r²SCAN predicts that YMg2Al6 in P6/mmm has an Im ε_inter at ħω = 3 eV of 15 and an Im ε_inter at ħω = 5 eV of 3.7. r²SCAN predicts that Pd₁₅InBi₄ in P4/mmm has an Im ε_inter at ħω = 0.5 eV of 37, an Im ε_inter at ħω = 0.75 eV of 29, an Im ε_inter at ħω = 1 eV of 38, an Im ε_inter at ħω = 1.25 eV of 34, an Im ε_inter at ħω = 1.5 eV of 36 and an Im ε_inter at ħω = 2 eV of 35. r²SCAN gives MnNiRuGe in F4̄3m an Im ε_inter at ħω = 3 eV of 15 and an Im ε_inter at ħω = 5 eV of 9.6. r²SCAN predicts that Hf3RhCu2Al3 in P-62m has an Im ε_inter at ħω = 0.5 eV of 40, an Im ε_inter at ħω = 0.75 eV of 32, an Im ε_inter at ħω = 1 eV of 29, an Im ε_inter at ħω = 1.25 eV of 30, an Im ε_inter at ħω = 1.5 eV of 23 and an Im ε_inter at ħω = 2 eV of 19. r²SCAN predicts that TaNb6Bi in Pm-3 has an Im ε_inter at ħω = 0.5 eV of 121, an Im ε_inter at ħω = 0.75 eV of 89, an Im ε_inter at ħω = 1 eV of 66, an Im ε_inter at ħω = 1.25 eV of 54, an Im ε_inter at ħω = 1.5 eV of 44 and an Im ε_inter at ħω = 2 eV of 26. r²SCAN gives Sc₂Ir₃Al₉ in Cmcm an Im ε_inter at ħω = 0.5 eV of 33, an Im ε_inter at ħω = 0.75 eV of 23, an Im ε_inter at ħω = 1 eV of 14, an Im ε_inter at ħω = 1.25 eV of 13, an Im ε_inter at ħω = 1.5 eV of 17 and an Im ε_inter at ħω = 2 eV of 20. r²SCAN predicts that YSc₄Al₂ in R3̄m has an Im ε_inter at ħω = 0.5 eV of 60, an Im ε_inter at ħω = 0.75 eV of 38, an Im ε_inter at ħω = 1 eV of 33, an Im ε_inter at ħω = 1.25 eV of 27, an Im ε_inter at ħω = 1.5 eV of 21 and an Im ε_inter at ħω = 2 eV of 21. r²SCAN predicts that Cu₃Au₃Al₂ in Pmmm has an Im ε_inter at ħω = 3 eV of 9.8 and an Im ε_inter at ħω = 5 eV of 5.4. r²SCAN gives Ba₂AuZn₃ in Fmmm an Im ε_inter at ħω = 3 eV of 3.1 and an Im ε_inter at ħω = 5 eV of 4.3. r²SCAN gives ScRuIn₃ in Pm3̄m an Im ε_inter at ħω = 0.5 eV of 35, an Im ε_inter at ħω = 0.75 eV of 24, an Im ε_inter at ħω = 1 eV of 25, an Im ε_inter at ħω = 1.25 eV of 29, an Im ε_inter at ħω = 1.5 eV of 25 and an Im ε_inter at ħω = 2 eV of 17. r²SCAN predicts that RhPtZn in Cm has an Im ε_inter at ħω = 3 eV of 12 and an Im ε_inter at ħω = 5 eV of 6.3. r²SCAN gives LiSrGa in I4/mmm an Im ε_inter at ħω = 3 eV of 6.0 and an Im ε_inter at ħω = 5 eV of 3.6. r²SCAN predicts that YCoCuGe₂ in I4̄m2 has an Im ε_inter at ħω = 3 eV of 13 and an Im ε_inter at ħω = 5 eV of 9.6. r²SCAN predicts that Ca₄InGa₂ in R3̄m has an Im ε_inter at ħω = 0.5 eV of 57, an Im ε_inter at ħω = 0.75 eV of 36, an Im ε_inter at ħω = 1 eV of 27, an Im ε_inter at ħω = 1.25 eV of 36, an Im ε_inter at ħω = 1.5 eV of 24 and an Im ε_inter at ħω = 2 eV of 16. r²SCAN predicts that Nb₂Fe₃Al in P6₃/mmc has an Im ε_inter at ħω = 0.5 eV of 108, an Im ε_inter at ħω = 0.75 eV of 70, an Im ε_inter at ħω = 1 eV of 47, an Im ε_inter at ħω = 1.25 eV of 37, an Im ε_inter at ħω = 1.5 eV of 35 and an Im ε_inter at ħω = 2 eV of 25. r2SCAN+rVV10 predicts that Ba₂AgGa in R3m has an Im ε_inter at ħω = 3 eV of 3.4 and an Im ε_inter at ħω = 5 eV of 3.3.